{"formula": "Ru6Rh7Co", "sg": "P3m1", "case": "-1% isotropic strain within the (0001) plane", "xc": "GGA-PBE", "strain normal to the (0001) plane [%]": 0.616}